Compound	Space group	System	Theory	Result
Hf4CN2	I4/mmm	(100) surface, 11.2 Å film	WC	DOS within ~0.2 eV of EF 0.471 states/eV per atom
Ru3CoAl6	P3m1	neutral Co_i, 30-atom cell	DFT-PBE	DOS within ~0.4 eV of EF 0.550 states/eV per atom
RhCo	-	(001)-oriented film, about 8 Å thick ({10-11} on the underlying hexagonal axes), with Ni for the outermost Co	DFT (LDA)	work function Φ 5.0 eV
Zn2CdSSe2	P1	-	DFT-r2SCAN	ΔEf -0.8 eV atom⁻¹
HfTiSi2	Pmn21	(100) surface, 3.7 Å film	DFT-PBEsol	surface energy γ 2.2 J/m²
Fe2Co21B6	Fm-3m	neutral B interstitial, 29-atom cell, from the pure elements	SevenNet-0 (machine-learned potential)	formation energy E_f 0.4 eV
CoSnCl6	R3	two-dimensional (2D) nanosheet, 2 layers	rev-vdW-DF2	cleavage energy Ecl 0.2 J/m²
LaIrSi3	I4mm	(100) surface, 6.4 Å film	DFT-r2SCAN	work function Φ 4.0 eV